DFT results

With rev-vdW-DF2, we obtain for Ru(cyclo[CCHCHCHCHCH])(chd) adsorbed on Ru(0001) precovered with 1.3 C6H6 per nm² (1.59 nm² cell, chd: 1,3-cyclohexadiene) a nearest-neighbor distance from adsorbate Ru to surface Ru of 2.50 angstrom, a closest C(ads)–Ru(surf) contact of 2.14 angstrom, a maximum Ru-C bond length within the adsorbate of 2.29 angstrom and a longest C-C bond length in the adsorbate of 1.54 angstrom.